Computed values

Formula; Symmetry; Functional; Remark; Maximum site-projected spin moment [Bohr magnetons]
trigonal HgMnSSe; P3m1; HSE; not the ground state; 4.483